HISS run on O vacancy near the interface of amorphous Al2O3 on bixbyite In2O3(001), 4.7 Å into the bixbyite In2O3 from interface 1, at a site bonded to 4 In (remark: one site in one model; shallow levels aren't counted) finished: charge state of lowest formation energy with E_F at the VBM of In2O3 in the bixbyite structure = 2 e, ground-state defect charge q for ε_F at the conduction-band minimum of In2O3 (bixbyite) = 0.00 e